DFT results

Task: estimate the r2SCAN meta-GGA result for CaFe3B2 (P6/mmm, no. 191).
Answer: shear modulus 97 GPa and Young's modulus 236 GPa

Task: estimate the r2SCAN+rVV10 result for K2La5In2Te6 (R-3m, no. 166).
Answer: shear modulus 19 GPa and Young's modulus 49 GPa

Q: What does r2SCAN+U give for MgMn3Mo4O16 (C2/m, no. 12)?
A: The shear modulus is 35 GPa and the Young's modulus is 88 GPa.

Q: What does r2SCAN+rVV10 give for Sr4Th8Sn3Bi4Sb5 (P6_3mc, no. 186)?
A: The shear modulus is 30 GPa and the Young's modulus is 77 GPa.

Task: estimate the r2SCAN meta-GGA result for Ba4Mo3O12(SeO3) (P1).
Answer: shear modulus 21 GPa and Young's modulus 57 GPa

Q: What does r2SCAN meta-GGA give for Sr2BiScO6 (P2_1/c, no. 14)?
A: The shear modulus is 78 GPa and the Young's modulus is 197 GPa.

Task: estimate the r2SCAN meta-GGA result for Sc8ThN9 (I4/mmm, no. 139).
Answer: shear modulus 138 GPa and Young's modulus 336 GPa

Task: estimate the r2SCAN meta-GGA result for Ac2CdAs2P2 (P21).
Answer: shear modulus 35 GPa and Young's modulus 88 GPa